Calculated properties

formula	system	method	remark	result
amorphous Ga2O3 (a-Ga2O3)	Ga atom (bonded to 5 O; to 6 O without the defect; 2.78 Å from the defect) at interstitial H (charge +1; as a hydroxyl; nearest metals Ga at 2.5 Å, Ga at 2.7 Å, Ga at 2.8 Å, Ga at 2.8 Å and Ga at 2.8 Å)	LAK on r2SCAN geometries	such values missed their lab check; a learned potential made the glass	⁷¹Ga quadrupole coupling constant (C_Q) 18.4 MHz
amorphous In-Ga-Zn-O (In:Ga:Zn = 1:3:2)	Ga atom (bonded to 4 O at 1.83 to 1.87 Å) (the higher in coupling of 2 such), pristine structure from quench run 5	r2SCAN with semicore states	such values missed their lab check; a learned potential made the glass	⁷¹Ga quadrupole coupling constant (C_Q) 17.4 MHz
amorphous InGaZnO4 cooled from the melt at 3 K/ps	Ga atom (bonded to 4 O; 2.44 Å from the defect) at an O vacancy holding two H (charge 0; as two H on metals; the missing O was bonded to 3 Ga; nearest metals Ga at 1.6 Å, Ga at 2.1 Å, Ga at 2.8 Å, Ga at 2.9 Å and Zn at 3.3 Å)	LAK on r2SCAN geometries	such values missed their lab check; a learned potential made the glass; includes a lasting rearrangement of the glass	⁷¹Ga quadrupole coupling constant (C_Q) 23.7 MHz
amorphous In-Ga-Zn-O (In:Ga:Zn = 1:3:6)	Ga atom (bonded to 4 O at 1.79 to 1.91 Å), pristine structure from quench run 3	LAK on r2SCAN geometries	such values missed their lab check; a learned potential made the glass	⁷¹Ga quadrupole coupling constant (C_Q) -18.4 MHz
amorphous In-Ga-Zn-O (In:Ga:Zn = 1:1:2)	Ga atom (bonded to 4 O at 1.83 to 1.86 Å), pristine structure from quench run 5	LAK on r2SCAN geometries	such values missed their lab check; a learned potential made the glass	⁷¹Ga quadrupole coupling constant (C_Q) 7.9 MHz
amorphous In-Ga-Zn-O (In:Ga:Zn = 1:2:1)	Ga atom (bonded to 5 O at 1.90 to 2.02 Å), pristine structure from quench run 4	LAK on r2SCAN geometries	such values missed their lab check; a learned potential made the glass	⁷¹Ga quadrupole coupling constant (C_Q) -13.9 MHz
amorphous Ga-Zn mixed oxide with a molar Ga-to-Zn ratio of 5:1	Ga atom (with a share of the trapped electrons; neighbours O at 1.89, 1.90, 1.95 and 2.10 Å; nearest metal Ga at 2.38 Å; 1.45 Å from the defect) at an O vacancy holding one H (charge -1; as H on metal; the missing O was bonded to 2 Ga and 2 Zn; nearest metals Ga at 1.4 Å, Ga at 1.7 Å, Ga at 2.1 Å, Ga at 3.0 Å and Ga at 3.6 Å)	LAK on r2SCAN geometries	such values missed their lab check; a learned potential made the glass; metals trap two of the electrons, and in HSE06 such forms are almost never as stable as charge +1; the sign means little, as η is near 1	⁷¹Ga quadrupole coupling constant (C_Q) -13.8 MHz; electric field gradient asymmetry parameter 0.84
amorphous In-Ga-Zn-O (In:Ga:Zn = 2:2:1)	Ga atom (bonded to 4 O at 1.81 to 1.88 Å), pristine structure from quench run 5	DFT (r2SCAN)	such values missed their lab check; a learned potential made the glass	⁷¹Ga quadrupole coupling constant (C_Q) -16.4 MHz; electric field gradient asymmetry parameter 0.71
amorphous In-Ga mixed oxide with a molar In-to-Ga ratio of 3:1	Ga atom (with a share of the trapped electrons; neighbours O at 1.83, 1.88 and 2.03 Å; nearest metal In at 2.70 Å; 2.69 Å from the defect) at an O vacancy holding one H (charge -1; as H on metal; the missing O was bonded to 1 In and 2 Ga; nearest metals Ga at 1.8 Å, In at 2.0 Å, Ga at 2.7 Å, Ga at 3.0 Å and Ga at 3.5 Å)	HSE06 on r2SCAN geometries	such values missed their lab check; a learned potential made the glass; it may ionize in a larger cell; metals trap two of the electrons, and in HSE06 such forms are almost never as stable as charge +1	⁷¹Ga quadrupole coupling constant (C_Q) 23.3 MHz; electric field gradient asymmetry parameter 0.42
amorphous Ga-Zn oxide (Ga:Zn = 2:1)	Ga atom (with a share of the trapped electrons; neighbours O at 1.88, 1.89 and 1.92 Å; nearest metal Ga at 2.59 Å; 1.58 Å from the defect) at an O vacancy (charge 0; the missing O was bonded to 2 Ga and 2 Zn; nearest metals Ga at 1.4 Å, Ga at 1.6 Å, Zn at 2.1 Å, Zn at 2.6 Å and Ga at 3.4 Å)	DFT (r2SCAN)	such values missed their lab check; a learned potential made the glass	⁷¹Ga quadrupole coupling constant (C_Q) -19.8 MHz; electric field gradient asymmetry parameter 0.70
amorphous In-Ga-Zn-O (In:Ga:Zn = 1:1:4)	Ga atom (bonded to 4 O; 3.77 Å from the defect) at interstitial H (charge -1; as a hydroxyl; nearest metals Zn at 2.3 Å, In at 2.6 Å, Ga at 2.7 Å, In at 2.8 Å and Ga at 2.8 Å)	HSE06 on r2SCAN geometries	such values missed their lab check; a learned potential made the glass; it may ionize in a larger cell; metals trap two of the electrons, and in HSE06 such forms are almost never as stable as charge +1; the sign means little, as η is near 1	⁷¹Ga quadrupole coupling constant (C_Q) -14.6 MHz
amorphous In-Ga-Zn-O (In:Ga:Zn = 3:1:2)	Ga atom (bonded to 5 O at 1.87 to 2.11 Å), pristine structure from quench run 1	DFT (r2SCAN)	such values missed their lab check; a learned potential made the glass	⁷¹Ga quadrupole coupling constant (C_Q) -14.8 MHz; electric field gradient asymmetry parameter 0.53